{"compound": "Sb26Se66Sn8 glass", "method": "r²SCAN+rVV10", "remark": "a learned potential made the glass", "mass density [g/cc]": 5.111, "E-modulus [GPa]": 20.1, "mean bond length [Å]": 2.629, "formation energy relative to the pure elements [eV per atom]": -0.176}
{"compound": "As13Ge5Sb28Te54 glass", "method": "r²SCAN with HSE06's shift", "remark": "a learned potential made the glass; this method failed a lab check: Tauc gap, between like materials", "theoretical Tauc bandgap E_g [eV]": 0.629}
{"compound": "As19Ge17S5Se59 glass", "method": "r²SCAN with HSE06's shift", "remark": "a learned potential made the glass", "refractive index n at λ = 1550 nm": 2.592}
{"compound": "amorphous Zr-La-O (cation ratio Zr:La = 73:27)", "method": "r2SCAN meta-GGA", "remark": "a learned potential made the glass", "static dielectric constant ε_0": 24.3}
{"compound": "Hf0.92Ti0.08O2 glass", "method": "r²SCAN with HSE06's shift", "remark": "a learned potential made the glass", "theoretical Tauc bandgap E_g [eV]": 4.36, "refractive index n at λ = 633 nm": 2.123}
{"compound": "Al0.83Sc0.17O1.5 glass", "method": "r²SCAN+rVV10", "remark": "a learned potential made the glass", "mass density [g/cc]": 3.294, "E-modulus [GPa]": 160, "mean cation coordination number": 4.83, "mean bond length [Å]": 1.874, "formation energy relative to the pure elements [eV per atom]": -3.33}
{"compound": "amorphous Ta-Zn-Hf-O (cation ratio Ta:Zn:Hf = 51:35:14)", "method": "r²SCAN with HSE06's shift", "remark": "a learned potential made the glass", "theoretical Tauc bandgap E_g [eV]": 4.67, "refractive index n at λ = 633 nm": 2.085}
{"compound": "Hf0.49Ta0.25Ti0.14Nb0.12O2.185 glass", "method": "r2SCAN meta-GGA", "remark": "a learned potential made the glass", "static dielectric constant ε_0": 19.5}
{"compound": "amorphous In52Zn48 oxide", "method": "r²SCAN with HSE06's shift", "remark": "a learned potential made the glass", "refractive index n at λ = 633 nm": 2.170}
{"compound": "amorphous Si83Y17 oxide", "method": "r²SCAN with HSE06's shift", "remark": "a learned potential made the glass", "theoretical Tauc bandgap E_g [eV]": 6.70, "refractive index n at λ = 633 nm": 1.568}
{"compound": "Sb16Se75Sn9 glass", "method": "r²SCAN+rVV10", "remark": "a learned potential made the glass", "mass density [g/cc]": 4.867, "E-modulus [GPa]": 17.5, "mean bond length [Å]": 2.555, "formation energy relative to the pure elements [eV per atom]": -0.119}
{"compound": "Si0.51Sr0.23Al0.21B0.05O1.64 glass", "method": "r²SCAN with HSE06's shift", "remark": "a learned potential made the glass", "theoretical Tauc bandgap E_g [eV]": 6.36, "refractive index n at λ = 633 nm": 1.556}